Calculated properties

With PET-OMat-S (machine-learned potential), we obtain for ordered CdSe₀.₂Te₀.₈ (Imm2, No. 44) a bulk modulus of 36 GPa.
With PET-OMat-S (machine-learned potential), we obtain for TiRhCu₂Al₈ (P422, No. 89) a bulk modulus of 98 GPa.
Calculations on Sc₆CoNi₃Zn₂ (I4mm, No. 107) with PBEsol yield a bulk modulus of 106 GPa.
Calculations on BeZnSi₂Bi₄ (I4̄, No. 82) with PET-MAD-S 1.6 (machine-learned potential) yield a bulk modulus of 46 GPa.
With SevenNet-0 (machine-learned potential), we obtain for Ag2CS3 (P21/m) a bulk modulus of 24 GPa.
Calculations on ordered Mg₀.₄Zn₀.₆ (R3̄m, No. 166) with r²SCAN yield a bulk modulus of 54 GPa.
With PBEsol, we obtain for chalcopyrite BeGeAs₂ a bulk modulus of 75 GPa.
With PET-OMat-S (machine-learned potential), we obtain for Ca2IrCdC (P4/mmm) a bulk modulus of 74 GPa.
With HSE06, we obtain for MgZrPtAg (F4̄3m, No. 216) a bulk modulus of 128 GPa.
Calculations on CsKAuAs (Ama2) with PBEsol yield a bulk modulus of 20 GPa.
With LDA, we obtain for SrZnSb (C2/m, No. 12) a bulk modulus of 53 GPa.
Calculations on ZrCoGe₂ (P4/nmm, No. 129) with MACE-MPA-0 (machine-learned potential) yield a bulk modulus of 132 GPa.